Computed values

1. gaseous MgCl(OtBu), name: (tert-butoxo)chloromagnesium: PBE0-D3(BJ)//ωB97X-D3(BJ) (remark: not checked against measurements) vertical ionization energy 9.32 eV, adiabatic ionization energy 8.82 eV, vertical electron affinity 0.32 eV, adiabatic electron affinity 0.88 eV, anion vertical detachment energy 1.73 eV
2. gaseous Ir(acac)(C2H4), name: (acetylacetonato)(ethylene)iridium: r2SCAN-D4//ωB97X-D3(BJ) (remark: not checked against measurements) vertical ionization energy 6.82 eV, adiabatic ionization energy 6.77 eV, vertical electron affinity 0.69 eV, adiabatic electron affinity 1.21 eV, anion vertical detachment energy 1.84 eV
3. gaseous Ta(SiMe3)Cl4, name: tetrachloro(trimethylsilyl)tantalum: r2SCAN-D4//ωB97X-D3(BJ) (remark: not checked against measurements) vertical ionization energy 8.61 eV, adiabatic ionization energy (the cation is rearranged) 7.19 eV, vertical electron affinity 1.63 eV, adiabatic electron affinity 2.06 eV, anion vertical detachment energy 2.40 eV
4. gaseous SnCl4(thf), name: tetrachloro(tetrahydrofuran)tin: B2GP-PLYP-D3(BJ)//ωB97X-D3(BJ) (remark: not checked against measurements) vertical ionization energy 10.88 eV, adiabatic ionization energy (the cation is in loosely held pieces) 9.59 eV, vertical electron affinity 0.95 eV, adiabatic electron affinity (the anion is in loosely held pieces) 2.15 eV, anion vertical detachment energy (the anion is in loosely held pieces) 3.91 eV
5. gaseous PH2Me, name: methylphosphine: ωB97M-V//ωB97X-D3(BJ) vertical ionization energy 9.66 eV
6. gaseous IrS3, name: iridium trisulfide: B2GP-PLYP-D3(BJ)//ωB97X-D3(BJ) (remark: not checked against measurements; the double hybrid and the other functionals disagree) vertical ionization energy 7.90 eV
7. gaseous Y(EtCp), name: (ethylcyclopentadienyl)yttrium: ωB97M-V//ωB97X-D3(BJ) (remark: not checked against measurements; a ground state's spin is unsure) vertical ionization energy 5.50 eV, adiabatic ionization energy (the cation is rearranged) 5.30 eV, vertical electron affinity 0.23 eV, adiabatic electron affinity 0.30 eV
8. gaseous In(PH3), name: (phosphine)indium: PBE0-D3(BJ)//ωB97X-D3(BJ) (remark: not checked against measurements) vertical ionization energy 5.33 eV, adiabatic ionization energy 5.23 eV, vertical electron affinity 0.33 eV, adiabatic electron affinity 0.42 eV, anion vertical detachment energy 0.42 eV
9. gaseous AsHEt, name: ethylhydridoarsenic: ωB97M-V//ωB97X-D3(BJ) (remark: not checked against measurements) vertical ionization energy 8.39 eV, vertical electron affinity 0.87 eV, adiabatic electron affinity 0.98 eV, anion vertical detachment energy 0.98 eV
10. gaseous TaH2F, name: fluorodihydridotantalum: B2GP-PLYP-D3(BJ)//ωB97X-D3(BJ) (remark: not checked against measurements) vertical ionization energy 8.14 eV, adiabatic ionization energy 7.87 eV
11. gaseous CoCl2(NH2), name: amidodichlorocobalt: PBE0-D3(BJ)//ωB97X-D3(BJ) (remark: not checked against measurements) vertical ionization energy 9.81 eV, adiabatic ionization energy 9.63 eV, vertical electron affinity 3.01 eV, adiabatic electron affinity 3.29 eV
12. gaseous SbMe3, name: trimethylantimony: PBE0-D3(BJ)//ωB97X-D3(BJ) (remark: not checked against measurements) vertical ionization energy 8.30 eV, adiabatic ionization energy 7.78 eV
13. gaseous InCl2(NMe2), name: dichloro(dimethylamido)indium: PBE0-D3(BJ)//ωB97X-D3(BJ) (remark: not checked against measurements) vertical ionization energy 8.38 eV, adiabatic ionization energy 7.87 eV, vertical electron affinity 0.49 eV, adiabatic electron affinity 1.84 eV, anion vertical detachment energy 2.63 eV
14. gaseous WO2Br, name: bromodioxotungsten: ωB97M-V//ωB97X-D3(BJ) (remark: not checked against measurements) vertical ionization energy 9.96 eV, adiabatic ionization energy 9.45 eV, vertical electron affinity 2.46 eV, adiabatic electron affinity 2.63 eV, anion vertical detachment energy 2.74 eV
15. gaseous V(SiH3)Cl3, name: trichloro(silyl)vanadium: ωB97M-V//ωB97X-D3(BJ) (remark: not checked against measurements) vertical ionization energy 8.92 eV, adiabatic ionization energy (the cation is rearranged) 7.40 eV, vertical electron affinity 3.00 eV, adiabatic electron affinity 3.68 eV, anion vertical detachment energy 4.17 eV
16. gaseous SnMe3(NSi2H6), name: (disilylamido)trimethyltin: B2GP-PLYP-D3(BJ)//ωB97X-D3(BJ) (remark: not checked against measurements) vertical ionization energy 8.89 eV, adiabatic ionization energy 8.33 eV
17. gaseous SnHCl2, name: dichlorohydridotin: ωB97M-V//ωB97X-D3(BJ) (remark: not checked against measurements) vertical ionization energy 9.21 eV, adiabatic ionization energy 8.21 eV, vertical electron affinity 2.52 eV, adiabatic electron affinity 3.25 eV, anion vertical detachment energy 3.71 eV
18. gaseous Nb(NtBu)Cl3, name: (tert-butylimido)trichloroniobium: PBE0-D3(BJ)//ωB97X-D3(BJ) (remark: not checked against measurements) vertical ionization energy 9.65 eV, adiabatic ionization energy 9.14 eV, vertical electron affinity 1.07 eV, adiabatic electron affinity 1.60 eV, anion vertical detachment energy 2.10 eV
19. gaseous Ir(allyl), name: (allyl)iridium: B2GP-PLYP-D3(BJ)//ωB97X-D3(BJ) (remark: not checked against measurements) vertical ionization energy 7.15 eV, adiabatic ionization energy 7.11 eV, vertical electron affinity 0.67 eV, adiabatic electron affinity 0.73 eV, anion vertical detachment energy 0.71 eV
20. gaseous TaCl4I, name: tetrachloroiodotantalum: ωB97M-V//ωB97X-D3(BJ) (remark: not checked against measurements) vertical ionization energy 9.84 eV, adiabatic ionization energy 9.13 eV, adiabatic electron affinity 2.92 eV
21. gaseous Ca(allyl)2, name: bis(allyl)calcium: CCSD(T)//ωB97X-D3(BJ) (remark: not checked against measurements) vertical ionization energy 7.30 eV, adiabatic ionization energy 6.80 eV, adiabatic electron affinity 0.37 eV, anion vertical detachment energy 0.67 eV
22. gaseous WO2F2, name: difluorodioxotungsten: CCSD(T)//ωB97X-D3(BJ) (remark: not checked against measurements) vertical ionization energy 12.33 eV, adiabatic ionization energy 12.01 eV, vertical electron affinity 0.39 eV, adiabatic electron affinity 1.67 eV, anion vertical detachment energy 2.64 eV
23. gaseous MoI, name: molybdenum monoiodide: CCSD(T)//ωB97X-D3(BJ) (remark: not checked against measurements; includes a large, rough spin-orbit shift) vertical ionization energy 7.96 eV, adiabatic ionization energy 7.78 eV
24. gaseous GaMe2(OCH2CF3), name: dimethyl(2,2,2-trifluoroethoxo)gallium: ωB97M-V//ωB97X-D3(BJ) (remark: not checked against measurements) vertical ionization energy 10.10 eV, adiabatic ionization energy 9.08 eV, adiabatic electron affinity 0.30 eV, anion vertical detachment energy 1.39 eV
25. gaseous Mo(OAc)3, name: tris(acetato)molybdenum: r2SCAN-D4//ωB97X-D3(BJ) (remark: not checked against measurements) vertical ionization energy 7.77 eV, adiabatic ionization energy 6.96 eV, adiabatic electron affinity 0.59 eV, anion vertical detachment energy 2.83 eV
26. gaseous BF3(NH3), name: amminetrifluoroboron: PBE0-D3(BJ)//ωB97X-D3(BJ) (remark: not checked against measurements) vertical ionization energy 12.90 eV, adiabatic ionization energy (the cation is in loosely held pieces) 10.56 eV
27. gaseous HfCpH, name: (cyclopentadienyl)hydridohafnium: r2SCAN-D4//ωB97X-D3(BJ) (remark: not checked against measurements; a ground state's spin is unsure; a structure keeps a stray imaginary mode) vertical ionization energy 6.69 eV, adiabatic ionization energy 6.13 eV, vertical electron affinity 0.41 eV, adiabatic electron affinity 0.44 eV
28. gaseous PbCl, name: lead monochloride: CCSD(T)//ωB97X-D3(BJ) (remark: not checked against measurements) vertical ionization energy 7.48 eV, adiabatic ionization energy 7.41 eV, vertical electron affinity 1.09 eV, adiabatic electron affinity 1.24 eV, anion vertical detachment energy 1.32 eV
29. gaseous GeN, name: germanium mononitride: CCSD(T)//ωB97X-D3(BJ) (remark: not checked against measurements) vertical ionization energy 9.82 eV, adiabatic ionization energy 9.46 eV, vertical electron affinity 3.00 eV, adiabatic electron affinity 3.01 eV, anion vertical detachment energy 3.12 eV
30. gaseous S(O)H, name: hydridooxosulfur: PBE0-D3(BJ)//ωB97X-D3(BJ) (remark: not checked against measurements) vertical ionization energy 10.34 eV, adiabatic ionization energy 10.22 eV, vertical electron affinity 1.00 eV, anion vertical detachment energy 1.23 eV
31. gaseous HfOCl2, name: dichlorooxohafnium: B2GP-PLYP-D3(BJ)//ωB97X-D3(BJ) (remark: not checked against measurements) vertical ionization energy 11.31 eV, adiabatic ionization energy 10.46 eV, vertical electron affinity 2.04 eV, adiabatic electron affinity 2.13 eV, anion vertical detachment energy 2.24 eV
32. gaseous Te(NH2)(NEtMe), name: amido(ethylmethylamido)tellurium: ωB97M-V//ωB97X-D3(BJ) (remark: not checked against measurements) vertical ionization energy 7.99 eV, adiabatic electron affinity 0.29 eV, anion vertical detachment energy 1.72 eV